First-principles data

- amorphous InGaZnO4 with a low mass density of 5.24 g cm⁻³, Ga atom (with a share of the trapped electrons; neighbours O at 1.84, 1.87 and 1.99 Å; nearest metal Ga at 2.57 Å; 1.45 Å from the defect) at an O vacancy (charge 0; the missing O was bonded to 2 Ga and 1 Zn; nearest metals Ga at 1.4 Å, Ga at 1.6 Å, Zn at 2.2 Å, Ga at 3.3 Å and In at 3.3 Å): r2SCAN (remark: such values missed their lab check; a learned potential made the glass) C_Q (e²qQ/h) of ⁷¹Ga 20.8 MHz, quadrupolar asymmetry 0.48